| Crystal | Symmetry | Case | Functional | Remark | Result |
|---|---|---|---|---|---|
| TaNiP (010) | Pnma | 5.3 Å thick layer | DFT-HSE06 | - | N(E) within ~0.2 eV of E_F 0.535 states/eV per atom |
| Mn3ReO6 (010) | P21/c | 7.8 Å thick layer | r²SCAN+rVV10 | not the ground state; doubtful | calculated E_gap 0.0 eV |
| Mg2AgAlS4 (100) | I-42m | 14.2 Å thick layer | DFT-PBEsol | - | conduction band minimum below the vacuum level 4.7 eV |
| Na2YTlBr6 | R3 | cobalt on the thallium site, 1 out of 4 | optB88-vdW | doubtful | calculated max. energy gap near E_F 1.438 eV |
| CaMgNi2In4 | Amm2 | - | DFT-r2SCAN | - | cell length a 7.536 Å; cell parameter along the b axis 4.261 Å; c 10.05 Å; crystallographic density D_x 6.595 g/cc; mean nearest-neighbour (NN) spacing 2.688 Å; separation of the closest pair of atoms 2.638 Å |
| LaCoGe3 (100) | I4mm | 6.5 Å thick layer | MACE-MPA-0 (machine-learned potential) | - | surface formation energy 1.0 J/m² |
| ZnSnAsSb | Cc | indium on the tin site, 1 out of 8 | DFT-PBEsol | - | substitutional energy 0.1 eV |
| FeCu8 (001) | I4/mmm | 3.5 Å thick layer | DFT-HSE06 | not the ground state | calculated E_gap 0.0 eV |
| Cd2SSe (110) | I-42d | 8.4 Å thick layer | DFT-HSE06 | - | surface formation energy 0.3 J/m² |
| CaMgLa2 | P4mm | - | DFT-PBEsol | - | formation enthalpy 0.0 eV/atom |
| Mg2B | C2/m | - | DFT-r2SCAN | - | calculated E_gap 0.0 eV |
| Li2Y2I5Br3 | Cm | - | PET-MAD-S 1.6+D3(BJ) (machine-learned potential) | - | Hill shear modulus 7.97 GPa; E_VRH 20.06 GPa; ω_max(Γ) of the simulation cell 274.2 1/cm; energy relative to the composition-weighted average of LiYI4 and LiYBr4 in their P2/m forms 3.796 meV per atom; Poisson's ratio ν_H in the Hill approximation 0.258 |
| rubidium hexatitanate (Rb2Ti6O13) | C2/m | neutral missing titanium atom (site 2 of 3), supercell of 42 atoms | DFT-HSE06 | - | calculated occupied-unoccupied gap 1.572 eV; net spin magnetic moment per cell 4 Bohr magnetons; maximum atom-resolved spin moment 1.411 Bohr magnetons |
| W2Mo3S5Se5 | Cm | sheet, 1 layer | HSE06+D3(BJ) | - | calculated lowest direct bandgap 2.034 eV |
| TiPd2Sn | - | (100) film, about 8 Å thick ({110} on the underlying tetragonal axes), with Rh for the outermost Pd | DFT-r2SCAN | - | magnetic moment per atom 0.2 μ_B/atom |
| HfCuAl2 | P4/mmm | titanium on the hafnium site, 1 out of 8 | HISS | - | N(E) within ~0.4 eV of E_F 0.274 states/eV per atom |
| Ag5AuO4 | C2/m | - | DFT-r2SCAN | - | Ag–neighbour distance averaged over the 2 closest atoms 2.038 Å; Au–neighbour distance averaged over the 2 closest atoms 1.991 Å |
| Sr3MgV2O9 | P-3m1 | molybdenum on the vanadium site, 1 out of 6 | r²SCAN+rVV10 | doubtful: it includes the strain energy of another functional's geometry | substitutional energy 1.2 eV |
| Ti2Ir9Ni | P4/mmm | neutral nitrogen interstitial defect, supercell of 48 atoms | DFT-r2SCAN | - | max. displacement of host atoms 0.121 Å |
| tetra-auricupride (AuCu) | - | platinum on the gold site, 1 out of 16 | optB88-vdW | doubtful: it includes the strain energy of another functional's geometry | substitutional energy -0.3 eV |
| Zr4GaSi | - | (101) film, about 8 Å thick (on the ordered crystal's own axes), with Cd for the outermost Ga | DFT-HSE06 | - | work function φ 3.6 eV |
| AgCu2 | I4/mmm | neutral missing silver atom, supercell size: 27 atoms, chemical potential limit: Cu-rich | DFT-r2SCAN | - | formation enthalpy 1.2 eV |
| V5MoMn4 | P4/mmm | - | OFR2 | - | N(E) within ~0.2 eV of E_F 0.569 states/eV per atom |
| beta-MgMoO4 | C2/m | Pd substituting for Mo (site 2 of 2), 1 in 4 | DFT-HSE06 | - | substitutional energy 12.0 eV |
| Ti3Ru | P4/mmm | - | DFT (LDA) | - | N(E) within ~0.4 eV of E_F 1.204 states/eV per atom |
| PuIn | P4/mmm | - | DFT (LDA) | - | N(E) within ~0.2 eV of E_F 2.311 states/eV per atom; ⟨v_F⟩ 1.807 10⁵ m/s; spin polarisation of the electronic states near the Fermi level 76.35 %; maximum atom-resolved spin moment 5.065 Bohr magnetons |
| CoPd2Ni2 | I4/mmm | neutral missing palladium atom, supercell of 25 atoms | DFT-r2SCAN | - | N(E) within ~0.4 eV of E_F 1.005 states/eV per atom; spin polarisation of the electronic states near the Fermi level -71.08 %; net spin magnetic moment per cell 21.03 Bohr magnetons; maximum atom-resolved spin moment 2.193 Bohr magnetons |
| SrCa2ZnN | Pmmm | potassium on the strontium site, 1 out of 6 | SOGGA | - | N(E) within ~0.4 eV of E_F 0.695 states/eV per atom |
| HfTiMo2W2O18 | I4mm | - | DFT-HSE06 | doubtful: the cell and its end members may not have kept one structure | energy relative to the composition-weighted average of TiMoWO9 and HfMoWO9 in their P4mm forms -40.14 meV per atom |
| caesium zirconate (Cs2ZrO3) | Cmcm | tantalum on the zirconium site, 1 out of 6 | DFT-HSE06 | - | substitutional energy 2.8 eV |
| La2AgSi3 | Fmmm | lutetium on the lanthanum site (next to 4 Ag and 8 Si), 1 out of 8 | AM05 | - | N(E) within ~0.4 eV of E_F 0.401 states/eV per atom |
| Rb2OsCl4Br2 (101) | I4/mmm | 11.6 Å thick layer | mTASK | - | magnetic moment per atom 0.2 μ_B/atom |